formula; space group; system; theory; remark; result
cesium tin oxide (Cs2SnO2); P-1, no. 2; -; r²SCAN+rVV10; -; magnetic moment per atom 0.00 μB per atom
rubidium nitride (RbN2); Immm, no. 71; -; DFT (r2SCAN); -; magnetic moment per atom 0.00 μB per atom
CaFeO(AsO4); P-1; -; r²SCAN+U; -; "strongest IR peak position 649 1/cm; IR intensity of the strongest mode 1872 km/mol per formula unit; total integrated infrared absorption intensity per unit volume 67.30 km/mol per Å³; IR intensity ratio I_max/ΣI 29 %; maximum zone-center phonon frequency without the nonanalytic correction 860 1/cm"
yttrium nickel oxide (YNi4O8); R-3m, no. 166; -; DFT (r2SCAN); the magnetic order is undecided; magnetic moment per atom 0.08 μB per atom
cobalt rhodium oxide (CoRh2O4); Fd-3m, no. 227; -; DFT (r2SCAN); -; volume per atom 11.0 Å³/atom
Ru7Rh intermetallic; P-6m2, no. 187; -; DFT (r2SCAN); -; bulk elastic modulus 334 GPa
Ni5O16P4; P-1, no. 2; -; r²SCAN+U; -; magnetic moment per atom 0.00 μB per atom
Ba5Hg intermetallic; C2/m, no. 12; -; DFT (r2SCAN); the magnetic order is undecided; "largest local moment 0.12 μB; μ_0M_s 0.00 T; magnitude of the spin polarisation of the Fermi-level density of states 0.00 %"
Magnéli phase O7V4; -; -; hybrid DFT (HSE06); -; "largest local moment 1.48 μB; μ_0M_s 0.00 T; ferromagnetic stabilization energy relative to the lowest competing magnetic order -3 meV per magnetic atom"
yttrium molybdenum nitride (YMoN3); R3c, no. 161; -; DFT (r2SCAN); -; "shear modulus G 36 GPa; elastic modulus 100 GPa"
ThPt intermetallic; Cmcm, no. 63; -; DFT-PBEsol; -; E_f -1.15 eV per atom
sodium barium aluminum hydride (NaBa2Al2H11); I4/mmm, no. 139; -; DFT (r2SCAN); -; E_f -0.40 eV per atom
Ge4S3Se; P-1, no. 2; -; DFT (r2SCAN); -; E_f -0.24 eV per atom
Mg2Ru2O7; I4122; double counting: fixed, bands: pbesol, kelvin: 600; PBEsol+DMFT at 600 K with a fixed double counting, paramagnetic; -; "band gap of the paramagnetic state from DMFT 0.0 eV; ratio of the DMFT effective mass to the band mass 1.57; coefficient of the T-linear electronic heat capacity per formula unit in DMFT 26.9 mJ/(mol K²); largest long-time local moment (z component, paramagnetic DMFT) 0.66 μB; maximum instantaneous local moment along a single axis (DMFT) 1.82 μB"
CaZnSbH; P4/nmm; -; r²SCAN+rVV10; -; E_f -0.60 eV per atom
copper ruthenium oxide (CuRuO4); Cmmm, no. 65; double counting: following, bands: r2scan, kelvin: 600; r²SCAN+DMFT at 600 K; -; magnetic-ion contribution to the states at the poorer edge of the DMFT gap (0 if there is no gap or a wide band sets it) 0.00 %